Calculated properties

Fe3Co4Ge (P4/mmm), at p = 2 GPa by PBEsol → total magnetic moment per atom 1.8 μ_B/atom
ZnSiPSb (Cc) by HISS+SOC → calculated VBM–CBM gap 1.6 eV
Sc4Mo4Sn3Ge (I4mm) by AM05 → calculated VBM–CBM gap 0.0 eV
Mg3Zn3S4Se2 (P3m1), at the lattice parameters of Cd3Zn3S4Se2 by r²SCAN → mean nearest-neighbour (NN) spacing 2.446 Å, ⟨dNN⟩ (Mg site, 4-fold coordination) 2.499 Å